We ran r2SCAN on ScBe₂ (space group Fd3̄m) and found that its calculated density is 2.71 g/cm^3, its signed distance to the hull of all other phases (positive above) is 67 meV/atom, its energy of cohesion is 3.97 eV per atom and its density of states at the Fermi level is 0.39 per eV per atom. When Hg₂Au₂O₇ (space group Fd3̄m) is calculated with r2SCAN, the cell volume per atom is 13 Å3/atom.